First-principles data

crystal; case; functional; remark; result
AlCl3 on amorphous SiO2 with 4.1 OH/nm²; associative (non-dissociative) adsorption at 0.69 nm⁻²; r²SCAN+rVV10; "one small patch, and a learned potential made the glass; the surface is metastable, as it has a lower form"; "E_def,surf 0.53 eV; adsorbate preparation energy 0.48 eV; adsorbate-slab interaction energy, excluding deformation energies -2.86 eV; nonlocal vdW term of the adsorption energy -0.21 eV; change in vibrational zero-point energy (ZPE) due to adsorption 0.03 eV; highest harmonic wavenumber of the adsorbate 579 cm⁻¹"
rearranged fluorinated m-ZrO2(-111) with surface F, after 0.8 O/nm² are each replaced by 2 F; A = 1.33 nm² per surface cell; HSE06//r²SCAN+rVV10; a rebuilt layer, which a real surface needn't reach; "HOMO level of the slab's upper half relative to vacuum -10.48 eV; lowest empty level of the top half of the slab, measured from vacuum -4.03 eV"
clean Cu(111); "reaction [C4H9S]* + Hf(NO3)4 → NO3* + [C4H9S]Hf(NO3)3 at a full inhibitor layer of butanethiol (bound by BuSH → C4H9S* + ½ H2; 6.1 per nm²), slab cell with a surface area of 1.48 nm²"; rev-vdW-DF2//r²SCAN+rVV10; "not checked against measurements; a surface atom is drawn up, over an unknown barrier; an inhibitor lifts off the surface, over an unknown barrier; includes a rearrangement of the surface; the top may be a constrained point on the way into the layer"; ΔETS (vs. separated reactants) 2.22 eV
Rb + Cs system (two neutral atoms in free space); lowest state found, referenced to the free atoms; scalar-relativistic MP2; not checked against measurements; "interatomic potential energy U(r) at r = 0.4 Å 5489.9 eV; interatomic potential energy U(r) at r = 0.45 Å 3914.4 eV; interatomic potential energy U(r) at r = 0.5 Å 2901.9 eV; interatomic potential energy U(r) at r = 0.6 Å 1698.9 eV; interatomic potential energy U(r) at r = 0.7 Å 1017.2 eV; interatomic potential energy U(r) at r = 0.8 Å 623.0 eV"